DFT results

When a-Ga0.13Si0.16Te0.561Se0.149 is calculated with r2SCAN+D3 (remark: a learned potential made the glass), the energy of formation (E_form) is -0.142 eV/atom.
When amorphous silicon yttrium aluminum oxynitride (Y/(Si+Y+Al) = 0.15, Al/(Si+Y+Al) = 0.12, N/(N+O) = 0.35) is calculated with r2SCAN (remark: a learned potential made the glass), the energy of formation (E_form) is -2.345 eV/atom.
When amorphous Si77Al23 oxide is calculated with r2SCAN (remark: a learned potential made the glass), the energy of formation (E_form) is -2.938 eV/atom.
When amorphous As44Te56 is calculated with r2SCAN+D3 (remark: a learned potential made the glass), the energy of formation (E_form) is 0.116 eV/atom.
When amorphous silicon strontium aluminum oxynitride (Sr/(Si+Sr+Al) = 0.28, Al/(Si+Sr+Al) = 0.13, N/(N+O) = 0.21) is calculated with r2SCAN (remark: a learned potential made the glass), the energy of formation (E_form) is -2.653 eV/atom.
When a-Si0.67Sr0.24Al0.09O1.715 is calculated with r2SCAN (remark: a learned potential made the glass), the energy of formation (E_form) is -3.041 eV/atom.
We ran r2SCAN on a-Si0.66Y0.34O1.83 (remark: a learned potential made the glass) and found that its energy of formation (E_form) is -3.203 eV/atom.
When a-Si0.49Sr0.3La0.11Mg0.1O1.545 is calculated with r2SCAN (remark: a learned potential made the glass), the energy of formation (E_form) is -3.176 eV/atom.
When a-Ge0.38Te0.62 is calculated with r2SCAN+D3 (remark: a learned potential made the glass), the energy of formation (E_form) is 0.049 eV/atom.
When a-Ge0.15As0.26Te0.59 is calculated with r2SCAN+D3 (remark: a learned potential made the glass), the energy of formation (E_form) is 0.077 eV/atom.
When a-La0.5Si0.5O1.75 is calculated with r2SCAN (remark: a learned potential made the glass), the energy of formation (E_form) is -3.363 eV/atom.
We ran r2SCAN+D3 on a-Ge0.26As0.22Te0.338Se0.182 (remark: a learned potential made the glass) and found that its energy of formation (E_form) is 0.016 eV/atom.
When a-Ge0.26Te0.37Se0.37 is calculated with r2SCAN+D3 (remark: a learned potential made the glass), the energy of formation (E_form) is -0.057 eV/atom.
We ran r2SCAN+D3 on a-Ge0.11Si0.07As0.16Te0.66 (remark: a learned potential made the glass) and found that its energy of formation (E_form) is 0.064 eV/atom.
When a-Ga0.15Sb0.1Te0.75 is calculated with r2SCAN+D3 (remark: a learned potential made the glass), the energy of formation (E_form) is -0.075 eV/atom.
When amorphous magnesium silicon titanium oxynitride (Si/(Mg+Si+Ti) = 0.36, Ti/(Mg+Si+Ti) = 0.07, N/(N+O) = 0.1) is calculated with r2SCAN (remark: a learned potential made the glass), the energy of formation (E_form) is -2.752 eV/atom.
We ran r2SCAN on amorphous silicon aluminum yttrium lanthanum oxynitride (Al/(Si+Al+Y+La) = 0.26, Y/(Si+Al+Y+La) = 0.08, La/(Si+Al+Y+La) = 0.06, N/(N+O) = 0.06) (remark: a learned potential made the glass) and found that its energy of formation (E_form) is -2.945 eV/atom.
We ran r2SCAN on amorphous silicon scandium oxynitride (Sc/(Si+Sc) = 0.05, N/(N+O) = 0.12) (remark: a learned potential made the glass) and found that its energy of formation (E_form) is -2.659 eV/atom.
When amorphous silicon yttrium oxynitride (Y/(Si+Y) = 0.41, N/(N+O) = 0.29) is calculated with r2SCAN (remark: a learned potential made the glass), the energy of formation (E_form) is -2.705 eV/atom.
We ran r2SCAN+D3 on amorphous Ge33Sb13S42.1Se11.9 (remark: a learned potential made the glass) and found that its energy of formation (E_form) is -0.188 eV/atom.
When amorphous Al69Sr25Si6 oxide is calculated with r2SCAN (remark: a learned potential made the glass), the energy of formation (E_form) is -3.182 eV/atom.
When amorphous aluminum silicon oxynitride (Si/(Al+Si) = 0.35, N/(N+O) = 0.34) is calculated with r2SCAN (remark: a learned potential made the glass), the energy of formation (E_form) is -2.351 eV/atom.
We ran r2SCAN on a-Si0.85Sc0.1Y0.05O1.93 (remark: a learned potential made the glass) and found that its energy of formation (E_form) is -3.008 eV/atom.
We ran r2SCAN on amorphous silicon aluminum tantalum oxynitride (Al/(Si+Al+Ta) = 0.25, Ta/(Si+Al+Ta) = 0.19, N/(N+O) = 0.29) (remark: a learned potential made the glass) and found that its energy of formation (E_form) is -2.329 eV/atom.
We ran r2SCAN on amorphous silicon yttrium oxynitride (Y/(Si+Y) = 0.36, N/(N+O) = 0.07) (remark: a learned potential made the glass) and found that its energy of formation (E_form) is -3.081 eV/atom.
When a-As0.28S0.72 is calculated with r2SCAN+D3 (remark: a learned potential made the glass), the energy of formation (E_form) is -0.020 eV/atom.
We ran r2SCAN on a-Si0.85La0.15O1.93 (remark: a learned potential made the glass) and found that its energy of formation (E_form) is -3.034 eV/atom.
When a-Al0.66Si0.23Ta0.11O1.725 is calculated with r2SCAN (remark: a learned potential made the glass), the energy of formation (E_form) is -3.040 eV/atom.
We ran r2SCAN on a-Ta0.4Si0.35Al0.19Sr0.06O2.045 (remark: a learned potential made the glass) and found that its energy of formation (E_form) is -2.996 eV/atom.
When amorphous Si71Sr19Ta10 oxynitride with 33% N is calculated with r2SCAN (remark: a learned potential made the glass), the energy of formation (E_form) is -2.307 eV/atom.
We ran r2SCAN+D3 on a-Sb0.2Te0.264Se0.536 (remark: a learned potential made the glass) and found that its energy of formation (E_form) is -0.033 eV/atom.
When a-Ge0.1As0.2Se0.574S0.126 is calculated with r2SCAN+D3 (remark: a learned potential made the glass), the energy of formation (E_form) is -0.070 eV/atom.